With PBEsol on HSE06 geometries, we obtain for an O monovacancy (V_O) in m-HfO2 (charge -2, spin 1, on the O site with 4 Hf at a mean 2.20 Å, about C1 symmetry, nucleus: Hf with 6 O at 2.06 to 2.28 Å, 3.86 Å from the atom with the most spin) (remark: hardly checked against measurements for such a metal; the ground state is unsure; the orbital term is left out, and may be large; the isotropic part lacks core polarization) an isotropic hyperfine coupling constant of ¹⁷⁷Hf of 18.2 MHz and an axial part (A∥ − A_iso)/2 of the ¹⁷⁷Hf hyperfine tensor of 2.21 MHz.